DFT results

Calculations on KLaZr2O6 in Amm2 with PBEsol yield a unit-cell parameter a of 8.288 angstrom, a length of lattice vector b of 5.778 angstrom, a c lattice constant of 5.818 angstrom, a crystal density of 5.441 g/cm³ and a mean nearest-neighbor separation of 2.177 angstrom.

Calculations on Si₃CGe₂ in P3m1 (+2.25% biaxial strain in the (0001) plane, other dimensions held) with LDA yield a calculated bandgap of 0.00 eV.